{"compound": "HNMe2 adsorbed on hydroxylated monoclinic ZrO2(-111), with 4.5 bridging OH per nm²", "system": "not dissociated, surface concentration 0.75E14 cm-2", "method": "r2SCAN+rVV10", "length of the shortest adsorbate-to-surface N-Zr bond [Å]": 2.46, "largest-magnitude change in C-N bond length on adsorption (signed) [Å]": 0.019}
{"compound": "the aqueous conversion of [TiO(C3H2O4)(H2O)3] (distorted octahedral, singlet, ligand bound by 2 carboxyl O) to [Ti(C3H2O4)(OH)2(H2O)2] (octahedral, singlet, ligand bound by 2 carboxyl O)", "system": "balanced by liquid water; ligand, in any protonation state: malonate", "method": "PBE0-D3(BJ)/SMD//B3LYP-D4 with no outer waters", "remark": "not checked against measurements", "standard Gibbs energy change at 25 °C [kJ/mol]": -7.2}
{"compound": "the reaction MoOCl4* → MoOCl3* + Cl* on Si-terminated tetragonal MoSi2(112)", "method": "rev-vdW-DF2", "remark": "this method puts whole depositions too far uphill; the surface itself rearranges", "reaction energy with each species adsorbed separately [eV]": -1.36}
{"compound": "GaN(0001) surface with hydrogen adatoms", "system": "reaction H* + H* → H2(g) (recombinative desorption) at two neighbouring top atoms (Sc-H and Ga-H), three-quarters of the surface atoms H-terminated, A = 1.05 nm² per cell", "method": "ωB97M-V//r2SCAN+rVV10", "remark": "not checked against measurements", "reaction energy ΔEr to the isolated products [eV]": 1.35, "reaction energy, final state = products on the surface before desorption [eV]": 1.07, "energy of desorption of the gaseous product [eV]": 0.28}
{"compound": "diamond cubic silicon", "space_group": "Fd3̄m", "system": "vanadium interstitial, at the chemical-potential limit giving the lowest formation energy, Δμ(V) = -1.39 eV (elemental reference)", "method": "r2SCAN with HSE06 band edges", "remark": "a lower state may be missing", "defect formation energy at the valence band maximum (q = +2) [eV]": 1.95, "defect formation energy at the valence band maximum (q = +1) [eV]": 2.37, "defect formation energy at the valence band maximum (q = 0) [eV]": 3.23, "defect formation energy at the valence band maximum (q = -1) [eV]": 4.36, "formation energy for EF in the middle of the band gap [eV]": 2.94}
{"compound": "SrNi₂Ge", "space_group": "P6₃/mmc", "method": "HSE06", "remark": "not checked against measurements", "a-axis ρ₀λ figure of merit in the constant-mean-free-path approximation [×10⁻¹⁶ Ω m²]": 7.51, "resistivity–mean free path product for transport along c, constant-λ approximation [×10⁻¹⁶ Ω m²]": 76.9, "orientation-averaged ρ₀λ figure of merit in the constant-mean-free-path approximation [×10⁻¹⁶ Ω m²]": 10.7}
{"compound": "gas-phase bond cleavage in TiOI₂⁻ yielding TiI₂ + O⁻", "method": "ωB97M-V//ωB97X-D3(BJ)", "remark": "not checked against measurements; unsure, as CCSD(T) disagrees", "E_diss at 0 K [eV]": 7.70}
{"compound": "gas-phase reaction Mo(CO)5 + cyclo[NHSiH2NHSiH2] → MoH(cyclo[NSiH2NHSiH2])(CO)5", "system": "second reactant: a molecular model of a silazane ring of two Si; surface modeled: silicon nitride", "method": "transition-state theory with Eckart tunneling on ωB97M-V//ωB97X-D3(BJ)", "remark": "not checked against measurements; a structure keeps a stray imaginary mode", "log₁₀[k∞(100 °C)/(cm³ molec⁻¹ s⁻¹)]": -25.6, "log₁₀[k∞(200 °C)/(cm³ molec⁻¹ s⁻¹)]": -23.3, "log₁₀[k∞(300 °C)/(cm³ molec⁻¹ s⁻¹)]": -21.8, "log₁₀[k∞(400 °C)/(cm³ molec⁻¹ s⁻¹)]": -20.7}
{"compound": "substitutional N at the O site in amorphous InGaZnO₄", "system": "site: O, original neighbors: Ga 1.88 Å, Ga 1.96 Å, Zn 2.08 Å, In 2.28 Å", "method": "HSE06", "remark": "a learned potential made the glass; not checked against measurements, and a related check on crystals missed; the RPA puts such levels lower in energy; one site in one model", "E_CBM - E(+1/-1) [eV]": 0.74}
{"compound": "single H trapped at an O vacancy in amorphous Ga–Zn–O with an Ga:Zn cation ratio of 1:2", "system": "EF − E_CBM = 0, vs. ½O₂ and ½H₂", "method": "r2SCAN", "remark": "a learned potential made the glass; not checked against measurements", "standard deviation of the site-dependent formation energy for the charge state q = +1 [eV]": 0.31}
{"compound": "gas-phase dissociation iBu → Me2C=CH2 + H", "system": "parent molecule: isobutyl radical", "method": "CCSD(T)//ωB97X-D3(BJ)", "remark": "not checked against measurements", "dissociation energy at 0 K [eV]": 1.26}
{"compound": "the reaction SiH2OC(CH3)(CHC(CH3)(O))* → acac* + SiH2* on Ni/Si-terminated NiSi(010) (axes b < a < c)", "system": "acac: acetylacetonate", "method": "rev-vdW-DF2", "remark": "this method missed its lab check", "ETS − EIS, with the adsorbed reactant as initial state [eV]": 0.12}
{"compound": "one C atom filling a single Ni vacancy 4.2 Å beneath the Al/Ni-terminated (110) facet of NiAl", "system": "C moves off-site on relaxation", "method": "r2SCAN+rVV10 on rescaled rev-vdW-DF2 geometries", "remark": "the same calculation in rev-vdW-DF2 missed its lab check on pure metals", "substitutional formation energy (C from CH₄(g) − 2 H₂(g), Ni to ferromagnetic solid Ni) [eV]": 4.98}
{"compound": "gas-phase bond fission of ZrClI yielding ZrCl + I", "method": "PBE0-D3(BJ)//ωB97X-D3(BJ)", "remark": "not checked against measurements; a ground state's spin is unsure", "dissociation energy at 0 K [eV]": 3.85}
{"compound": "hexagonal gallium(III) nitride", "system": "B substitutional on Ga next to an O substitutional on N, lowest formation energy configuration for each q", "method": "HSE06", "remark": "not checked against measurements", "relaxation volume for q = +1, EF at the VBM [Å^3]": -8.4, "V_rel (q = +1, EF = CBM) [Å^3]": -2.3, "change in formation energy per unit tensile biaxial strain in the (001) plane for charge state +1 with the Fermi level at the valence band maximum [meV/%]": 79, "dE_f/dε for uniaxial stress ∥ [100] (ε > 0 in tension, q = +1, EF = E_VBM, min. over orientations) [meV/%]": -12, "maximum strain derivative of the defect formation energy over orientations, uniaxial tension along [100], charge state +1, Fermi level at the VBM [meV/%]": 104}
{"compound": "gas-phase reaction Sn(NiPr2)4 → Sn(NHiPr)(NiPr2)3 + propene", "method": "PBE0-D3(BJ)", "magnitude of the imaginary vibrational frequency at the first-order saddle point [cm-1]": 1078, "r‡(C···H), breaking [Å]": 1.685, "r‡(N···C), breaking [Å]": 1.574, "N···H separation in the TS structure for the nascent bond [Å]": 1.150}
{"compound": "Si–N bond cleavage by aqueous H₂PO₄⁻ in the silicon nitride cluster model Si(NH₂)₂(OH)-NHSiH₃", "system": "with 3 extra explicit water molecules and 1 M etchant, via an associative route", "method": "PBE0-D3(BJ)/SMD//B3LYP-D4", "remark": "this method missed its lab check; the change with temperature is unreliable; ωB97M-V's Si-N barriers are far below those from measured etch rates", "log10(k_Eyring/s⁻¹) per bond at 80 °C with 1 mol/L etchant": 6.2, "log10(k_Eyring/s⁻¹) per bond at 160 °C with 1 mol/L etchant": 5.6}
{"compound": "RuAl₆", "space_group": "Cmcm", "system": "at the r2SCAN equilibrium geometry, lattice constants ordered b < a < c", "method": "HSE06", "a-axis ρ₀λ figure of merit in the constant-mean-free-path approximation [×10⁻¹⁶ Ω m²]": 72.1, "ρλ along the b axis at constant λ [×10⁻¹⁶ Ω m²]": 16.6, "resistivity–mean free path product for transport along c, constant-λ approximation [×10⁻¹⁶ Ω m²]": 21.9, "ρ0λ from the directionally averaged conductivity in the constant-mean-free-path approximation [×10⁻¹⁶ Ω m²]": 25.0}
{"compound": "pair of neutral Ba atoms in vacuum", "system": "b = 0 trajectory on the lowest electronic state found, as a function of relative translational energy", "method": "scalar-relativistic PBE0", "remark": "not checked against measurements", "turning-point distance for a collision energy of 1000 eV [Å]": 0.753, "turning-point distance for a collision energy of 3000 eV [Å]": 0.539}
{"compound": "amorphous SiO2 with 4.1 OH per nm²", "system": "etch step (*O)Si(OH)3 + H2O(g) → *OH + Si(OH)4(g) (H2O breaking the last Si-O back bond, with a neighbouring group of the surface as the proton's relay; once the site has reacted with 1 H2O), at a site where one Si atom starts bonded to O at 1.61, O at 1.62, O at 1.63, O at 1.64 Å, 1.45 nm² cell", "method": "HSE06-D3(BJ)//r2SCAN+rVV10", "remark": "not checked against measurements; one patch of a glass that a learned potential made; one site of one small amorphous model; the surface is metastable, as it has a lower form", "reactant adsorption energy before reaction (negative means binding) [eV]": -0.59, "overall reaction energy, separated reactants to separated products [eV]": 0.85, "ΔE (separated reactants → separated products, best site) [eV]": 0.77, "reaction energy to the adsorbed products, referenced to the separated reactants, excluding desorption [eV]": -0.47, "ΔE_des of the gaseous product [eV]": 1.32}
{"compound": "an O vacancy near the interface of amorphous HfO2 on monolayer WSe2", "system": "4.2 Å into the amorphous HfO2 from interface 2, at a site bonded to 3 Hf, Fermi level at the VBM of monolayer WSe2, against O2 molecules", "method": "HISS", "remark": "one site in one model; a nearby site is lower; a lower state of another sort isn't counted; a lower structure may be missing; not checked against measurements", "formation energy (q = +2) [eV]": 2.87}
{"compound": "a-In–Ga–Zn–O with cation ratio In:Ga:Zn = 2:1:1", "system": "O atom (bonded to 3 In and 1 Zn; 3.13 Å from the defect) at an O vacancy holding one H (charge +1; as H on metal; the missing O was bonded to 2 In and 2 Zn; nearest metals Zn at 2.0 Å, In at 2.2 Å, In at 2.2 Å, Zn at 2.5 Å and Zn at 3.5 Å)", "method": "LAK on r2SCAN geometries", "remark": "such values missed their lab check; a learned potential made the glass", "¹⁷O quadrupolar coupling constant C_Q [MHz]": 1.36}
{"compound": "decomposition of surface-bound WOCl to surface-bound WCl and oxygen adatom on W(110)", "method": "optB88-vdW//rev-vdW-DF2", "remark": "this method puts whole depositions too far uphill", "reaction energy with each species adsorbed separately [eV]": 0.07}
{"compound": "elementary step *N(CH₃)₂ → *CH₃NCH₂ + *H on the Si/Ti-terminated (131) facet of TiSi₂ (C54 structure, a < b < c)", "method": "RPBE//rev-vdW-DF2", "ETS − EIS, with the adsorbed reactant as initial state [eV]": 1.47}